Simulation summary

Calculations on Be₂Rh₃Er in Imma with GGA-PBEsol yield an E_form of -0.66 eV atom⁻¹.
Calculations on KLiFe2Si4O12 in C2/m with r2SCAN+U yield an E_form of -2.65 eV atom⁻¹.
With r²SCAN, we obtain for copper(II) metaborate (CuB₂O₄) in P2₁/c an E_form of -2.00 eV atom⁻¹.
With r²SCAN, we obtain for the (0001) surface of MgPdTeO6 in P312 a surface energy per unit area of 0.71 J m⁻².
With r²SCAN, we obtain for AlLaBr₆ in Pnna an E_form of -1.79 eV atom⁻¹.
Calculations on WTiZrN₄ in P2/m with r²SCAN yield a calculated density of 7.73 g/cm^3, an E_coh of 6.57 eV atom⁻¹ and an electronic density of states at the Fermi level N(E_F) of 0.37 per eV per atom.
Calculations on a neutral O vacancy in K2MoO4 in Fd-3m with r²SCAN yield a total magnetic moment difference (cell with one vacancy minus perfect cell) of 0.00 μ_B.
Calculations on Os₃As₂S₄ in P2₁/c with r²SCAN yield a calculated density of 9.60 g/cm^3, a decomposition energy (negative if stable) of 82 meV per atom and an E_coh of 5.03 eV atom⁻¹.
Calculations on AgCu9Be5Si5Te20 in I-4 with r2SCAN+rVV10 yield an E_form of -0.17 eV atom⁻¹.
Calculations on Y5GaTe4 in C2/m with r2SCAN+rVV10 yield an E_form of -1.46 eV atom⁻¹.
With r2SCAN+rVV10, we obtain for copper(II) tetracyanonickelate (CuNi(CN)₄) in Cmcm an energy of exfoliation of 14.5 meV Å⁻² and an E_exf (no vdW term) of 5.5 meV Å⁻².
Calculations on TiNb2B6 in P6/mmm with r²SCAN yield an E_form of -0.89 eV atom⁻¹.